Simulation summary

According to DFT (PBEsol), a neutral In vacancy in InGaS2 (Pmn21) (32-atom cell) (remark: doubtful: the moment doesn't fit the electron count, so bands are partly filled on this k-mesh) has a total magnetic moment per cell of 0.629 μB and a largest local magnetic moment (spin contribution) of 0.147 μB.